LDA predicts that wolframite-type scandium tantalate has a mean distance from Sc to its 8 nearest neighbours of 2.361 Å.